DFT results

With rev-vdW-DF2//r2SCAN+rVV10, we obtain for initially bare CoSi2(111), ending in a Si-Co-Si trilayer, after adsorbing 3.6 I per nm² (1.10 nm² cell) a work function (WF) of 4.73 eV and a modification-induced work function change, ΔΦ of -0.57 eV.